DFT results

Compound	System	Method	Remark	Result
methylated amorphous SiO2 with 2.8 Si-CH3/nm² and 1.4 OH/nm² (model of SiOCH)	reaction [C4H12NSi]* + RuCpEt(CO)2 → [C4H12NSi]Ru(C5H5)Et(CO)* + CO (RuCpEt(CO)2 = dicarbonyl(cyclopentadienyl)(ethyl)ruthenium) at a full inhibitor layer of bis(dimethylamino)dimethylsilane (bound by SiMe2(NMe2)2 + H* → SiC4H12N* + C2H7N; 0.7 per nm²), A = 1.45 nm², P = 10 Pa	transition-state theory on optB88-vdW//r2SCAN+rVV10	not checked against measurements; from a constrained structure, not a true saddle; one patch of a glass that a learned potential made; the slab may have a lower form; with estimated vibrations	log10 of the net rate per site in s⁻¹ at 150 °C, ignoring competing reactions -21.6; log10 of the net rate per site in s⁻¹ at 250 °C, ignoring competing reactions -17.8; log10 of the net rate per site in s⁻¹ at 350 °C, ignoring competing reactions -15.2
amorphous Si3N4 with 4.3 NH2 and 4.3 NH per 100 Å² of surface	reaction N-H* + SiMe(NMe2)3 → N-SiMe(NMe2)2* + HNMe2 (SiMe(NMe2)3 = tris(dimethylamino)(methyl)silane), A = 1.16 nm², P = 10 Pa	transition-state theory on r2SCAN+rVV10	this method missed its lab check on sticking probabilities; its edge-sharing tetrahedra may be unusually reactive; one patch of a glass that a learned potential made; the slab has a lower form	log10 of the net rate per site in s⁻¹ at 150 °C, ignoring competing reactions -13.8; log10 of the net rate per site in s⁻¹ at 250 °C, ignoring competing reactions -11.9; log10 of the net rate per site in s⁻¹ at 350 °C, ignoring competing reactions -10.5; log10 of the net rate per site in s⁻¹ at 450 °C, ignoring competing reactions -9.6